Calculated properties

At the PBE0-D3(BJ)//ωB97X-D3(BJ) level, the gas-phase dissociative ionization e⁻ + BMe2(CH2SiMe3) → BMe(CH2SiMe3) + CH3⁺ + 2 e⁻ (remark: not checked against measurements) shows a thermodynamic threshold (T = 0 K) of 14.26 eV.
According to ωB97M-V//ωB97X-D3(BJ), ScCl2⁻ formation through loss of neutral NiPr2 in DEA to gaseous ScCl2(NiPr2) (remark: not checked against measurements) has a thermodynamic threshold (T = 0 K) of 2.38 eV.
At the PBE0-D3(BJ)//ωB97X-D3(BJ) level, the gas-phase dissociative ionization e⁻ + LaCp2Br → LaCp2 + Br⁺ + 2 e⁻ (remark: not checked against measurements) shows a thermodynamic threshold (T = 0 K) of 16.46 eV.
According to CCSD(T)//ωB97X-D3(BJ), the gas-phase ion-pair formation e⁻ + AsH(NEtMe)2 → As(NEtMe)2⁺ + H⁻ + e⁻ (remark: not checked against measurements) has a thermodynamic threshold (T = 0 K) of 7.81 eV.